Relaxed structures from a DFT study of these cases:
- a C dangling bond (backed by three Si) with added H near the interface of nitrided SiO2 on 4H-SiC(11-20)
- a C dangling bond (backed by three Si) near the interface of nitrided SiO2 on 4H-SiC(11-20)

They can include metastable forms and reference structures, such as a clean host or a free molecule. Learned potentials proposed many of the starting structures, and made any amorphous part.

A periodic cell (C68H4N12O60Si107, charge +2), relaxed in r2SCAN:
251
Lattice="10.6618 0 0 0 10.0772 0 0.2082 1.0451 27.3764" pbc="T T T"
Si 2.643 0.178 0.569
C 2.733 2.137 0.552
Si 0.958 2.887 0.618
Si 8.026 0.409 0.702
Si 9.955 5.392 0.658
Si 0.942 7.845 0.749
Si 6.205 7.824 0.687
C 6.31 9.698 0.688
Si 6.277 2.864 0.762
N 0.881 4.647 0.849
Si 4.595 5.295 0.757
N 7.859 2.159 0.906
N 6.218 4.614 0.891
N 4.633 7.045 0.904
N 10.019 7.142 0.894
N 1.017 9.609 0.852
C 0.049 2.136 2.127
C 8.942 4.677 2.118
C 7.21 7.181 2.144
C 3.623 9.667 2.123
C 8.967 9.708 2.15
Si 0.079 0.249 2.152
Si 5.382 0.275 2.176
C 5.355 2.156 2.236
Si 3.586 2.753 2.183
Si 8.917 2.788 2.161
C 3.59 4.651 2.212
Si 1.823 5.28 2.188
Si 7.171 5.295 2.181
C 1.88 7.162 2.215
Si 3.651 7.762 2.187
Si 8.986 7.808 2.162
Si 2.725 0.229 3.691
Si 8.075 0.26 3.714
C 2.7 2.127 3.72
C 8.069 2.16 3.744
Si 0.918 2.762 3.709
Si 6.27 2.779 3.75
C 0.94 4.653 3.744
Si 4.494 5.284 3.748
Si 9.821 5.293 3.712
C 9.834 7.191 3.743
Si 0.963 7.802 3.738
Si 6.305 7.809 3.712
C 0.944 9.693 3.738
C 6.289 9.701 3.72
C 6.292 4.671 3.753
C 4.522 7.184 3.761
Si 0.064 0.251 5.269
Si 5.399 0.252 5.256
C 0.052 2.143 5.271
C 5.384 2.146 5.283
Si 3.595 2.763 5.266
Si 8.932 2.775 5.282
C 3.608 4.651 5.286
C 8.943 4.662 5.27
Si 1.821 5.284 5.278
Si 7.159 5.297 5.281
C 1.843 7.179 5.286
C 7.176 7.188 5.271
Si 3.624 7.808 5.277
Si 8.954 7.813 5.272
C 3.615 9.696 5.262
C 8.945 9.699 5.272
C 2.716 2.144 6.817
C 8.049 2.149 6.826
Si 0.93 2.771 6.817
Si 6.262 2.776 6.82
C 0.942 4.657 6.823
C 6.276 4.662 6.824
Si 4.488 5.29 6.823
Si 9.821 5.294 6.815
C 4.503 7.184 6.829
C 9.834 7.185 6.82
Si 0.954 7.81 6.816
Si 6.284 7.815 6.804
C 0.945 9.696 6.827
C 6.275 9.7 6.809
Si 2.725 10.33 6.806
Si 8.058 10.334 6.81
C 7.167 7.188 8.347
Si 5.389 10.336 8.347
C 10.711 2.146 8.36
C 5.378 2.151 8.353
Si 3.593 2.774 8.369
Si 8.925 2.774 8.372
C 3.605 4.661 8.362
C 8.938 4.66 8.359
Si 1.819 5.292 8.365
Si 7.153 5.298 8.363
C 1.836 7.184 8.356
Si 3.616 7.814 8.365
Si 8.949 7.814 8.356
C 3.606 9.702 8.361
C 8.94 9.7 8.358
Si 10.721 10.331 8.371
C 2.707 2.149 9.915
C 8.039 2.15 9.913
Si 0.92 2.77 9.914
Si 6.254 2.779 9.898
C 0.935 4.657 9.9
C 6.27 4.666 9.899
Si 4.486 5.297 9.906
Si 9.811 5.29 9.909
C 4.505 7.191 9.908
C 9.835 7.184 9.892
Si 0.955 7.811 9.899
Si 6.287 7.819 9.89
C 0.941 9.699 9.927
C 6.273 9.704 9.881
Si 2.722 10.332 9.915
Si 8.056 10.335 9.905
C 10.699 2.145 11.447
C 5.375 2.164 11.424
C 3.612 4.671 11.438
Si 1.82 5.284 11.444
C 1.844 7.188 11.42
C 7.173 7.196 11.418
Si 8.964 7.816 11.438
C 8.937 9.706 11.443
Si 5.396 10.34 11.424
Si 3.58 2.78 11.472
Si 8.909 2.762 11.477
C 8.92 4.656 11.451
Si 7.14 5.302 11.45
Si 3.628 7.816 11.461
C 3.604 9.711 11.462
Si 10.717 10.325 11.49
C 8.013 2.142 13.046
C 2.661 2.162 13.045
Si 0.882 2.738 13.03
Si 6.242 2.788 12.993
C 0.925 4.642 12.984
C 6.259 4.677 13.018
Si 4.473 5.307 13.012
Si 9.832 5.299 12.977
C 4.547 7.189 13.018
C 9.883 7.186 12.963
Si 0.991 7.807 12.99
Si 6.314 7.815 12.989
C 6.288 9.708 12.954
Si 8.065 10.315 13.026
Si 2.703 10.354 13.022
C 0.944 9.694 13.083
N 2.011 7.122 14.242
N 10.565 2.019 14.33
N 5.216 2.156 14.257
N 3.481 4.64 14.313
N 7.32 7.152 14.277
N 9.01 9.592 14.348
Si 1.874 5.389 14.431
Si 5.347 10.47 14.391
Si 3.637 2.888 14.494
Si 7.231 5.392 14.484
Si 3.587 7.837 14.499
Si 8.929 7.831 14.459
C 3.647 9.703 14.492
Si 8.983 2.782 14.558
C 8.99 4.683 14.555
Si 10.599 10.344 14.59
H 3.144 10.056 15.405
O 6.364 10.125 15.579
O 0.908 5.167 15.735
H 8.394 2.274 15.814
O 6.44 4.933 15.806
O 9.642 7.122 15.754
Si 9.97 5.511 15.943
O 4.192 7.316 15.9
O 3.136 2.528 16.006
O 0.448 9.896 16.082
O 4.147 4.682 17.123
Si 5.729 5.05 17.245
Si 6.399 10.02 17.172
Si 3.328 3.325 17.437
O 9.518 5.053 17.417
Si 4.636 7.598 17.436
O 5.128 9.126 17.601
O 7.775 9.332 17.587
Si 0.534 9.974 17.73
O 6.406 1.421 17.764
O 5.84 6.569 17.765
O 0.379 1.45 18.106
O 1.886 3.581 18.082
O 6.405 3.998 18.252
O 1.964 9.448 18.267
O 3.41 7.334 18.445
O 4.219 2.505 18.518
O 10.081 9.136 18.564
Si 5.829 2.564 18.726
Si 0.929 2.659 19.014
Si 9.857 5.017 19.005
Si 8.528 9.274 19.015
O 0.42 6.04 19.311
Si 2.744 8.506 19.342
O 10.304 3.529 19.445
O 7.886 8.015 19.793
O 8.601 5.484 19.917
O 8.269 10.586 19.937
O 3.961 9.29 20.054
O 6.311 2.322 20.228
O 1.805 2.14 20.262
O 1.779 7.909 20.494
Si 0.656 6.784 20.738
Si 8.426 6.862 20.776
Si 7.213 1.195 20.967
O 9.897 7.397 21.234
Si 4.569 9.768 21.469
O 6.154 10.135 21.456
Si 2.353 1.821 21.732
O 3.748 1.03 21.82
O 1.043 5.704 21.889
O 7.461 6.629 22.041
O 8.063 1.948 22.126
O 1.181 0.96 22.462
O 4.303 8.582 22.537
O 2.649 3.157 22.607
O 9.692 4.105 22.635
O 7.011 4.21 22.94
Si 8.336 3.271 23.03
Si 0.191 5.144 23.151
Si 6.841 5.786 23.29
O 5.306 6.298 23.564
Si 4.951 7.876 23.83
O 10.189 6.354 23.968
O 6.403 8.532 24.048
Si 1.033 10.835 24.055
Si 2.321 3.382 24.172
O 1.211 4.535 24.241
O 10.148 10.705 24.439
O 1.919 9.577 24.517
O 8.6 2.787 24.566
O 7.69 5.978 24.672
O 1.664 2.048 24.813
O 8.901 8.254 25.049
O 7.572 10.522 25.034
O 3.609 3.738 25.073
Si 9.101 6.652 25.096
O 4.031 8.217 25.14
Si 8.911 1.332 25.179
Si 7.446 8.93 25.181
Si 2.867 9.166 25.748
Si 4.055 3.998 26.59
O 9.538 6.12 26.574
O 6.919 8.393 26.616
O 3.406 10.487 26.61
O 9.194 1.327 26.776
O 5.605 3.478 26.822
H 0.413 3.611 26.77
O 4.116 5.624 26.838
O 1.909 8.367 26.793
H 5.987 11.085 27.167
